Simulation summary

- NaCdPO4 in I-4: DFT (r2SCAN) calculated smallest direct gap 4.248 eV
- Na3LuF6 in R3: WC formation energy -3.34 eV/atom
- ZrRuPdSi2 in I-4m2: SevenNet-0 (machine-learned potential) shear modulus (Hill average) 22.16 GPa, Young's modulus (Hill average) 63.71 GPa, elastic constant C11 189.7 GPa, elastic constant C12 143.0 GPa, elastic constant C13 156.4 GPa, elastic constant C33 262.0 GPa
- AuCdGaTe3 in Cm: GAM volume 35.1 Å³/atom